amorphous SiO₂ with 4.1 OH/nm², reaction [C2H3O2]* + HfCl4 → Cl* + [C2H3O2]HfCl3 at a full inhibitor layer of acetic acid (bound by AcOH + OH* → C2H3O2* + H2O; 3.4 per nm²), less one molecule per cell,, 1.45 nm² surface unit cell, gas-phase pressure of 10 Pa; transition-state theory on rev-vdW-DF2//r2SCAN+rVV10 (remark: not checked against measurements; one patch of a glass that a learned potential made; the slab has a lower form; with estimated vibrations); log10 of the rate constant of the reaction from the adsorbed state in s⁻¹ (250 °C): -0.6
Ru(0001) surface with a 1/4 ML p(2×2) oxygen adlayer in hcp hollow sites, C atom (in C6H6Mo; bonded to H, 2 C and Mo; one of 6 alike) of reacted Mo(C6H6)2 (split into C6H6Mo (on O and Ru) and C6H6 (with no bond to the surface)), adsorbed at an areal density of 0.99/nm²; PBEsol ΔSCF on r2SCAN+rVV10 geometries (remark: its lab check passed, but had no case like this; other products may be lower); core-level C 1s binding energy (from the Fermi level, calibrated to one measured line): 284.61 eV